## PaRb₂S₆Y₂ (C2/m, no. 12)
r²SCAN+rVV10 results
average Bader volume per Rb atom: 28.6 Å³
average Bader volume per Y atom: 14.6 Å³
average Bader volume per Pa atom: 20.2 Å³
average Bader volume per S atom: 34.1 Å³

## Al₄Ga₃Sr₂Zn (P-4m2, no. 115)
r2SCAN meta-GGA results
average Bader volume per Sr atom: 19.2 Å³
average Bader volume per Zn atom: 22.6 Å³
average Bader volume per Ga atom: 29.8 Å³
average Bader volume per Al atom: 14.8 Å³